r²SCAN gives Y2MgRu2 in Immm a ⟨ε2^inter⟩ (λ = 800–2500 nm) of 32.2, a mean absorption cross section per unit volume of a small sphere in water at wavelengths from 700 to 1350 nm of 5.1 μm² per μm³ and a mean absorption cross section per unit volume of a small sphere in water at wavelengths from 400 to 700 nm of 15.4 μm² per μm³.